Simulation summary

## tetragonal GaAg8 (I4/mmm, no. 139)
HSE06 results
remark: doubtful
DOS near EF (about ±0.2 eV): 0.254 states/eV per atom

## trigonal Ga2InN2Sb (P3m1, no. 156)
r²SCAN+rVV10 results
ΔEf: -0.04 eV per atom

## monoclinic Fe7MnB8 (Cm, no. 8)
PBEsol results
ΔEf: -0.47 eV per atom

## trigonal GeHgS2 (P3m1, no. 156)
HSE12 results
calculated bandgap energy: 0.00 eV